DFT results

In<sub>3</sub>Tl<sub>2</sub>Br<sub>5</sub> (space group C2/m, No. 12)
functional: r2SCAN+rVV10
electron mass (at 11° from a): 0.30 m_e
electron mass (across that direction): 0.31 m_e